First-principles data

With revPBE+SOC, we obtain for CaCdPF (P4/nmm) an electron band mass of 0.23 m_0. With r2SCAN, we obtain for AlTaS4 (Cmmm) (uniaxial strain ∥ [100]: +2%) a DOS near EF (about ±0.2 eV) of 0.144 states/eV per atom. Calculations on WVN2 (P3m1) with PW91 yield a volume per atom of 11.5 Å3/atom. With PET-MAD-S 1.6 (machine-learned potential), we obtain for In4Ga3P7 (R3m) an E_f of -0.40 eV per atom. Calculations on CoZnTe2 (P3m1) with PBE yield an E_f of -0.08 eV per atom. With MACE-MPA-0 (machine-learned potential), we obtain for Hg4SSeTe2 (P3m1) a lowest zone-centre optic mode frequency (negative when imaginary) of 19.67 1/cm. Calculations on wurtzite Si0.5Ge0.5 ((0001) in-plane biaxial strain of +3%) with r2SCAN (remark: doubtful: the gap is so narrow that the bands may be inverted) yield a directional harmonic mean hole mass ⟨1/mh*⟩⁻¹ of 0.152 m_0. Calculations on ScTaGa2As2 (F222) (ε_biax = +1.5% in the (100) plane, all other strains zero) with SevenNet-l3i5 (machine-learned potential) yield a strain energy per atom of 6.713 meV/atom and a mean biaxial stress (tension positive) of 3.896 GPa.